First-principles data

Calculations on a surface Ni atom (bonded to 3 Si, and to O of the adsorbate; level with the adsorbate-free surface's top heavy atom; one of 2 alike) beside reacted O3 (split into O (on Si) and 2 × O (on Ni and Si)) on bare, unpassivated NiSi(010) (space group No. 62, Pnma setting, b shortest) (surface concentration Γ = 0.89 nm⁻²) with PBEsol ΔSCF on r2SCAN+rVV10 geometries (remark: its lab check passed, but had no case like this; the thin slab distorts; the surface is metastable, as it has a lower form; other products may be lower) yield a Ni 2p3/2 CLS relative to the substrate component of -1.14 eV.